First-principles data

- a bilayer of α-In2Se3 (fourfold side up) on α-In2Se3 (fourfold side down) sliding from AbBcA BaCcB to AbBcA CbAaC stacking, at -1% biaxial strain, sites lettered from the bottom, anions in capitals: optB86b-vdW (remark: not checked against measurements; a layer's own planes slip at some shifts, so it may keep its form only by symmetry; sensitive to the choice of valence shells; a change to the β form may be easier than sliding) sliding barrier 22.32 meV per unit cell, sliding barrier per area 1.605 meV/Å²